Calculated properties

When InAlPBi in P222_1, no. 17 is calculated with DFT (r2SCAN), the crystal density is 5.569 g/cc, the ⟨dNN⟩ is 2.554 Å, the cell parameter a is 6.097 Å, the b lattice parameter is 6.151 Å, the lattice constant c is 6.070 Å and the mean Bi-site bond distance (CN = 4) is 2.772 Å.
We ran DFT (r2SCAN) on BaRu2O6 in P-31m, no. 162 and found that its crystal density is 5.438 g/cc, its ⟨dNN⟩ is 2.014 Å, its cell parameter a is 5.294 Å, its lattice constant c is 5.479 Å and its mean Ba-site bond distance (CN = 6) is 2.688 Å.
When Pd3Cd in Pmm2, no. 25 is calculated with DFT (PBEsol), the crystal density is 11.58 g/cc, the ⟨dNN⟩ is 2.740 Å, the cell parameter a is 2.852 Å, the b lattice parameter is 4.583 Å, the lattice constant c is 4.738 Å and the mean Cd-site bond distance (CN = 12) is 2.803 Å.
When CdNbIr2 in P4/mmm is calculated with DFT (r2SCAN), the crystal density is 14.89 g/cc, the ⟨dNN⟩ is 2.762 Å, the cell parameter a is 2.972 Å, the lattice constant c is 7.446 Å and the mean Ir-site bond distance (CN = 12) is 2.863 Å.
We ran DFT (r2SCAN) on MgCdZn2Te4 in Amm2, no. 38 and found that its crystal density is 4.877 g/cc, its ⟨dNN⟩ is 2.692 Å, its cell parameter a is 4.477 Å, its b lattice parameter is 10.69 Å, its lattice constant c is 11.07 Å and its mean Te-site bond distance (CN = 4) is 2.740 Å.
We ran DFT (r2SCAN) on NaLi2As in R3m, no. 160 and found that its crystal density is 2.246 g/cc, its ⟨dNN⟩ is 2.612 Å, its cell parameter a is 4.383 Å, its lattice constant c is 14.91 Å and its mean As-site bond distance (CN = 10) is 2.815 Å.
When LaCuIrP2 in I-4m2, no. 119 is calculated with DFT (PBEsol), the crystal density is 9.316 g/cc, the ⟨dNN⟩ is 2.531 Å, the cell parameter a is 4.025 Å, the lattice constant c is 10.04 Å and the mean Cu-site bond distance (CN = 4) is 2.389 Å.
When ordered Sn0.5Ge0.5P in I-42d, no. 122 is calculated with DFT (r2SCAN), the crystal density is 4.621 g/cc, the ⟨dNN⟩ is 2.457 Å, the cell parameter a is 6.596 Å, the lattice constant c is 8.369 Å and the mean Sn-site bond distance (CN = 4) is 2.797 Å.
We ran DFT (r2SCAN) on IrAg7 in Fm-3m, no. 225 (+3% biaxial strain in the (001) plane) and found that its crystal density is 11.60 g/cc, its ⟨dNN⟩ is 2.851 Å, its minimum distance from Ir to its nearest neighbors is 2.851 Å, its largest Ir–ligand distance in the first coordination shell is 2.957 Å and its out-of-plane strain normal to (001) is -4.511 %.
We ran DFT (r2SCAN) on Zn4SnS5 in I4/mmm, no. 139 and found that its crystal density is 5.021 g/cc, its ⟨dNN⟩ is 2.481 Å, its cell parameter a is 3.725 Å, its lattice constant c is 25.77 Å and its mean Zn-site bond distance (CN = 6) is 2.602 Å.
When Na3TaSe4 in I-42m, no. 121 is calculated with DFT (r2SCAN), the crystal density is 3.660 g/cc, the ⟨dNN⟩ is 2.584 Å, the cell parameter a is 6.458 Å, the lattice constant c is 12.31 Å and the mean nearest-neighbour distance of Se is 2.399 Å.
We ran DFT (PBEsol) on Hf2RuN in Immm, no. 71 and found that its crystal density is 12.86 g/cc, its ⟨dNN⟩ is 2.093 Å, its cell parameter a is 3.150 Å, its b lattice parameter is 4.057 Å, its lattice constant c is 9.536 Å and its mean Ru-site bond distance (CN = 2) is 2.029 Å.
We ran DFT (r2SCAN) on Zr6Si2P in P-62m and found that its crystal density is 6.039 g/cc, its ⟨dNN⟩ is 2.764 Å, its cell parameter a is 7.311 Å, its lattice constant c is 3.769 Å and its mean Si-site bond distance (CN = 9) is 2.868 Å.
We ran DFT (r2SCAN) on YAgNiGe2 in I-4m2 and found that its crystal density is 7.518 g/cc, its ⟨dNN⟩ is 2.598 Å, its cell parameter a is 4.116 Å, its lattice constant c is 10.45 Å and its mean Ag-site bond distance (CN = 4) is 2.487 Å.
We ran DFT (r2SCAN) on Ti2CO in P-3m1, no. 164 and found that its crystal density is 5.144 g/cc, its ⟨dNN⟩ is 2.104 Å, its cell parameter a is 3.064 Å, its lattice constant c is 14.74 Å and its mean O-site bond distance (CN = 6) is 2.173 Å.
We ran DFT (r2SCAN) on Pt5Au in P4/mmm and found that its crystal density is 20.74 g/cc, its ⟨dNN⟩ is 2.780 Å, its cell parameter a is 2.801 Å, its lattice constant c is 11.96 Å and its mean Au-site bond distance (CN = 12) is 2.852 Å.